When rutile ruthenia is calculated with r²SCAN-L, the density of electronic states g(E) within roughly 0.4 eV on either side of the Fermi level is 0.662 states/eV per atom.

When the (010) surface of Cd5Se3Te2 (R3m) (4.4 Å film) is calculated with SOGGA, the EA is 3.6 eV.

We ran r²SCAN+rVV10 on Pb3Sn2SeTe4 (Imm2) and found that its directionally averaged hole effective mass (harmonic mean) is 0.070 m0.

When the (11-20) delta-Pd2Al3 surface (P-3m1) (6.3 Å thin film) is calculated with optB88-vdW, the work function φ is 4.6 eV.

We ran DFT-PBEsol on B2Al3N5 (Imm2) (remark: doubtful) and found that its directionally averaged hole effective mass (harmonic mean) is 0.803 m0.

We ran DFT-PBEsol on Ta4Nb3W3 (Amm2) and found that its ΔHf is 0.0 eV atom⁻¹.

When the neutral F vacancy (next to 2 Cu) in CuHgF5 (P-1) (cell size N_atoms = 28) is calculated with HISS, the calculated HOMO-LUMO gap is 1.442 eV, the total spin magnetic moment of the cell is 1 μ_B and the maximum atom-resolved spin moment is 1.335 μ_B.

We ran r²SCAN+rVV10+SOC on the neutral In vacancy (site 7 of 8) in In8TeS2Se5 (P3m1) (vs. pure elements, 48 atoms/cell) (remark: doubtful: it includes the strain energy of another functional's geometry) and found that its formation energy is 3.2 eV.

When Ti3TaIn2C2 (P3m1) is calculated with vdW-DF3-opt1 (remark: doubtful: it includes the strain energy of another functional's geometry), the ΔHf is -0.7 eV atom⁻¹.

We ran DFT-r2SCAN on Sr replacing Zr in Zr2Si (dizirconium silicide) (I4/mcm) (1 in every 16 substituted) and found that its density of electronic states g(E) within roughly 0.4 eV on either side of the Fermi level is 0.665 states/eV per atom.

When the (11-20) surface of 6R-CaSi2 (R-3m) (3.9 Å film) is calculated with mBEEF, the density of electronic states g(E) within roughly 0.2 eV on either side of the Fermi level is 0.480 states/eV per atom.

We ran PET-OMat-S (machine-learned potential) on LaFeSn3 (I4mm) and found that its bulk elastic modulus is 67 GPa.